Computed values

beta-Si₃N₄ (0001) surface, 6.0 NH₂/nm² + 6.0 NH/nm², reaction N-Zr(NMe2)3* + NH3 → N-Zr(NH2)(NMe2)2* + HNMe2 (co-reactant's ligand exchange; following N-H* + Zr(NMe2)4 → N-Zr(NMe2)3* + HNMe2; the grafted Zr is bonded to one NH and one NH2 of the surface), A = 1.50 nm² per surface cell by rev-vdW-DF2//r²SCAN+rVV10 (remark: r2SCAN+rVV10 missed its lab check on barriers; the saddle covers only part of the step) => forward reaction barrier from the adsorbed state 0.93 eV, apparent activation energy (TS relative to the separated reactants) 0.29 eV, barrier for the back reaction of the adsorbed products 0.67 eV
bare, unpassivated (110) RuAl, surface Ru atom (bonded to H, 6 Al and 4 Ru; level with the adsorbate-free surface's top heavy atom; one of 2 alike) beside intact adsorbed Zr(NMe2)4, adsorption density 1.00 nm⁻² by r²SCAN ΔSCF on r²SCAN+rVV10 geometries (remark: its lab check passed, but had no case like this; its calibration, in a metal, may not carry over) => Ru 3d5/2 core-level binding energy (CLBE, Fermi-level reference, aligned to one measured peak) 278.55 eV
the gas-phase dissociation La(NH2)3⁺ → La(NH2)2⁺ + NH2 by ωB97M-V//ωB97X-D3(BJ) (remark: not checked against measurements) => ΔE of dissociation at 0 K 1.25 eV
amorphous Ta50C25N25, without spin by PBEsol on rescaled r²SCAN cells (remark: not checked against measurements; a learned potential made the glass) => mass density, ρ 13.45 g/cc
isolated neutral S–Sc atom pair, unrestricted formalism, lowest electronic state obtained by scalar-relativistic r²SCAN => ⟨S²⟩ value at R = 1 Å 3.75, ⟨S²⟩ value at R = 1.1 Å 0.78, ⟨S²⟩ value at R = 1.2 Å 3.75, ⟨S²⟩ value at R = 1.3 Å 0.76, ⟨S²⟩ value at R = 1.4 Å 0.76, ⟨S²⟩ value at R = 1.5 Å 0.75
adsorbed CCHCO on Ir(111) with preadsorbed CH₃C at 4.8 per nm², in-plane cell area 1.03 nm² by RPBE//rev-vdW-DF2 (remark: the same calculation in rev-vdW-DF2 missed its lab check on clean surfaces) => formation energy referenced to gas-phase CH₄, H₂O and H₂ 5.18 eV, adsorption energy relative to that on the clean surface (positive = destabilized) 0.53 eV
amorphous In-Zn mixed oxide with a molar In-to-Zn ratio of 1:2, Zn atom (with a share of the trapped electrons; neighbours O at 1.99, 2.06 and 2.18 Å; nearest metal Zn at 2.65 Å; 3.79 Å from the defect) at interstitial H (charge -1; as a hydroxyl; nearest metals Zn at 2.4 Å, In at 2.4 Å, In at 2.8 Å, Zn at 3.0 Å and In at 3.0 Å) by LAK ΔSCF on r²SCAN geometries (remark: not checked against measurements; a learned potential made the glass; it may ionize in a larger cell; metals trap two of the electrons, and in HSE06 such forms are almost never as stable as charge +1; without the cell's charged background, about 0.2 eV higher per unit of positive charge) => core-electron binding energy shift ΔCEBE of Zn 2p from the Zn mean in the defect-free film 0.46 eV
reaction Co(tmeda)(C2H5)Cl* → Co(tmeda)(C2H4)Cl* + H* on Al/Co-terminated CoAl(110), tmeda: tetramethylethylenediamine by rev-vdW-DF2 (remark: this method missed its lab check; the program warned about an electronic state) => barrier height from the adsorbed reactant to the transition state 0.27 eV
bare W(110), N atom (in C4H12N2Sn; bonded to 2 C and Sn) of reacted Sn(NMe2)4 (split into C4H12N2Sn (on W) and 2 × C2H6N (on W)), coverage 0.88 per nm² by r²SCAN on r²SCAN+rVV10 geometries (remark: other products may be lower; the hole is probably overscreened in this small cell; a charge-transfer final state, so the main line may lie higher) => q_Bader(N) with the core hole (hole charge included) -1.17 e, gain in QTAIM electron population of the adsorbate due to the core hole (exaggerates the charge transfer) 0.79
*AlH₂Cl → *AlH₂ + *Cl over Ru(0001) by r²SCAN+rVV10//rev-vdW-DF2 (remark: the same calculation in rev-vdW-DF2 missed its lab check; the saddle is mainly another motion than the bond's breaking) => barrier height from the adsorbed reactant to the transition state 0.78 eV, transition-state energy relative to the gas-phase reactant -3.31 eV
bulk SiGe (F-43m) in which 1.56% of the silicon sites are occupied by antimony (impurity density 3.7×10²⁰ cm⁻³), atomically ordered alloy, neutral dopants on a regular lattice, r2SCAN cell of the dopant-free crystal, SOC off by HSE06 on r²SCAN geometries (remark: this method missed its lab check) => calculated Δ(EC − EV) on doping for the host-like band edges -0.023 eV
Sc segregant at the Σ11 (113)[1-10] STGB in fcc Rh, one segregated atom for every 0.84 nm² of boundary by DFT-r2SCAN (remark: not checked against measurements) => ΔE_seg,FS from substitutional bulk Rh, minimum-energy site on either fracture surface, negative if bound -0.56 eV
the gas-phase silylation HfCl4 + Si2H6 → Hf(SiH3)Cl3 + SiH3Cl by transition-state theory with Eckart tunneling on ωB97M-V//ωB97X-D3(BJ) (remark: not checked against measurements) => log10(k∞/cm³ molecule⁻¹ s⁻¹) at 100 °C -36.2, log10(k∞/cm³ molecule⁻¹ s⁻¹) at 200 °C -31.5, log10(k∞/cm³ molecule⁻¹ s⁻¹) at 300 °C -28.5, log10(k∞/cm³ molecule⁻¹ s⁻¹) at 400 °C -26.3
otherwise H-covered Si(001)-2×1, reaction Br* + H* → HBr(g) (recombinative desorption) at the two atoms of one dimer (Si-Br and Ge-H), 2.36 nm² cell by RPBE//r²SCAN+rVV10 (remark: r2SCAN+rVV10 missed its lab check on barriers; no saddle was found) => ΔE‡ 2.09 eV
amorphous indium gallium zinc oxide with an atomic ratio of In:Ga:Zn = 2:2:1, In atom (with a share of the trapped electrons; neighbours O at 2.06, 2.13 and 2.32 Å; nearest metal In at 2.83 Å; 2.84 Å from the defect) at interstitial H (charge -1; as a hydroxyl; nearest metals Ga at 2.4 Å, Zn at 2.4 Å, Ga at 2.6 Å, In at 2.8 Å and Zn at 2.9 Å) by LAK ΔSCF on r²SCAN geometries (remark: not checked against measurements; a learned potential made the glass; it may ionize in a larger cell; metals trap two of the electrons, and in HSE06 such forms are almost never as stable as charge +1; without the cell's charged background, about 0.2 eV higher per unit of positive charge) => core-electron binding energy shift ΔCEBE of In 3d from the In mean in the defect-free film -0.59 eV
Si(100)-(2×1) with the dangling bond of every dimer atom saturated by one F, surface Si atom (bonded to F and 3 Si, and to N of the adsorbate; 1.3 Å below the adsorbate-free surface's top heavy atom) beside intact adsorbed N2H4, adsorption density 0.85 nm⁻² by PBEsol ΔSCF on r²SCAN+rVV10 geometries => BE(Si 2p3/2) relative to E_vac of the surface prior to adsorption (single-line experimental calibration) 106.86 eV, XPS chemical shift of Si 2p3/2 from the substrate component 1.22 eV